Within DD-PBE0 on HSE06 geometries, the complex formed by a N substitutional on O and an O vacancy defect in tetragonal hafnium silicate (space group I4₁/amd) (charge 0, spin 1/2, about Cs symmetry, nucleus: Si with 1 N at 1.63 Å and 2 O at 1.64 Å, with the most spin) (remark: this charge is never the stable one; the isotropic part lacks core polarization) is found to have an isotropic hyperfine constant a(²⁹Si) of -286 MHz and a silicon-29 dipolar hyperfine coupling constant (A∥ − A_iso)/2 of -36.6 MHz. Within PBEsol on HSE06 geometries, a N-vacancy complex in diamond cubic silicon (space group Fd-3m) (charge 0, spin 1/2, about Cs symmetry, nucleus: Si with 4 Si at 2.36 Å, 5.92 Å from the atom with the most spin, mean of 2 alike) (remark: the isotropic part lacks core polarization) is found to have an isotropic hyperfine constant a(²⁹Si) of -13.0 MHz and a silicon-29 dipolar hyperfine coupling constant (A∥ − A_iso)/2 of -2.02 MHz. Within DD-PBE0 on HSE06 geometries, interstitial O in β-Si3N4 (space group P63/m) (charge +1, spin 1/2, about C1 symmetry, nucleus: Si with 4 N at 1.69 to 1.80 Å, 1.8 Å from the atom with the most spin, the higher in isotropic coupling's size of 2 such) (remark: the isotropic part lacks core polarization) is found to have an isotropic hyperfine constant a(²⁹Si) of 18.8 MHz and a silicon-29 dipolar hyperfine coupling constant (A∥ − A_iso)/2 of -0.20 MHz. B on Si's site next to interstitial C in 4H-SiC (space group P63mc) (4H polytype, charge 0, spin 1/2, on the hexagonal site of Si, about Cs symmetry, nucleus: Si with 4 C at 1.86 to 1.89 Å, 2.65 Å from the atom with the most spin, mean of 2 alike) was studied in PBEsol on HSE06 geometries (remark: the isotropic part lacks core polarization), where its isotropic hyperfine constant a(²⁹Si) equals -71.6 MHz and its silicon-29 dipolar hyperfine coupling constant (A∥ − A_iso)/2 equals -3.03 MHz.